We ran PBE on LuCo$_{4}$P$_{4}$ [P4$_{2}$/nmc] and found that its net magnetization is 0.00 μB per atom. We ran rev-vdW-DF2 on VSnSe$_{2}$S$_{2}$ [P3m1] and found that its net magnetization is 0.17 μB per atom. We ran revPBE on bcc cobalt and found that its net magnetization is 1.77 μB per atom. In the lab, Co (Im-3m) shows a saturation moment per atom of 1.41 μB (bcc). We ran r²SCAN on Ca$_{2}$MnNiO$_{5}$ [Ima2] and found that its net magnetization is 0.11 μB per atom. When ScRuFe2O6 [R3] is calculated with PBE, the net magnetization is 0.10 μB per atom. We ran LDA on Cu$_{2}$TlSe$_{2}$O$_{10}$ [C2/m] ((001) in-plane biaxial strain of -1.5%) and found that its net magnetization is 0.00 μB per atom. We ran WC on FePtAuNi [Pmmm] and found that its net magnetization is 0.00 μB per atom. We ran PBEsol on FeCo$_{3}$PtNi$_{3}$ [Pmm2] (uniaxial strain ε = +2.4% along [010]) and found that its net magnetization is 1.26 μB per atom. When TiZn$_{2}$ [P6$_{3}$/mmc] is calculated with TPSS, the net magnetization is 0.42 μB per atom. When Ag$_{2}$CdMnCl$_{6}$ [R3] is calculated with PBE, the net magnetization is 0.50 μB per atom. We ran PBE on Cr$_{2}$IrB$_{2}$ [Pnnm] and found that its net magnetization is 0.00 μB per atom. We ran PBEsol on HgMn3Te4 [P-3m1] and found that its net magnetization is 1.31 μB per atom. When Fe$_{3}$Au [Pm$\bar{3}$m] is calculated with r²SCAN, the net magnetization is 2.23 μB per atom. We ran LDA on a sheet of VCl3 and found that its net magnetization is 0.50 μB per atom. We ran PBEsol on Fe$_{8}$Co$_{7}$Ni [P4/mmm] and found that its net magnetization is 2.25 μB per atom. We ran r²SCAN on NaRh$_{3}$Mn$_{2}$O$_{8}$ [R3m] and found that its net magnetization is 0.57 μB per atom.